When Pt7ScSi2 (I4/mmm) is calculated with DFT (r2SCAN), the volumetric mass density is 15.63 g cm⁻³, the signed distance to the hull of all other phases (positive above) is 2 meV atom⁻¹, the cohesive energy is 6.25 eV per atom and the DOS(E_F) is 0.26 per eV per atom. When an Al3Sb3Ti10(001) slab (Fmm2) is calculated with DFT (r2SCAN), the specific surface energy is 1.62 J m⁻². When O9SnV3 (Cc) is calculated with r2SCAN+U, the bulk modulus K is 40 GPa. When pyrophosphoryl fluoride (Pcca) is calculated with G0W0 from r2SCAN, the minimum vertical band gap from one-shot GW with spin-orbit coupling is 10.65 eV and the calculated energy of the minimum direct gap above E_g in G₀W₀ with SO coupling is 0.00 eV. We ran hybrid DFT (HSE06) on zircon (ZrSiO4) and found that its calculated band gap E_g is 6.49 eV. In the lab, it shows a band gap of 6.5 eV (body-centred tetragonal, approximate). When a GeMn3Ti2(21-30) slab (P63/mmc) is calculated with DFT (r2SCAN), the work function φ is 3.87 eV. We ran HSE06, with r2SCAN's spin-orbit correction on Cu2CdGeSe3S (Cm) and found that its calculated energy gap of the cell's light-absorbing material is 1.03 eV. We ran DFT (r2SCAN) on a B2C3Th2(111) slab (C2/m) and found that its work function φ is 2.85 eV. We ran DFT (r2SCAN) on CN (P63/mmc) and found that its magnetic moment is 0.00 μB per atom. When CoCuGe2Mn (Pmma) is calculated with PBEsol+DMFT at 600 K with a fixed double counting, paramagnetic, the PM-state E_gap (DMFT) is 0.0 eV, the DMFT quasiparticle mass enhancement m*/m_b is 3.26, the electronic specific heat coefficient γ per formula unit from dynamical mean-field theory is 31.1 mJ/(mol K²), the instantaneous local moment from dynamical mean-field theory is 2.638 μ_B and the long-time local moment from DMFT is 1.94 μ_B. When Ca4AsI5 (C2/m) is calculated with DFT (r2SCAN), the mean atomic volume is 36.9 Å^3/atom. We ran AFQMC on cohesion (with the RPA's size correction) on antifluorite lithium oxide and found that its cohesive energy from auxiliary-field quantum Monte Carlo is 4.03 eV per atom and its ratio of the correlation contribution to the total cohesive energy is 34 %. When it is measured, the cohesive energy is 4.033 eV per atom.